r2SCAN gives scandium nickel silicide (Sc2NiSi2) (space group P4/mbm, no. 127) a formation energy of -0.8 eV per atom.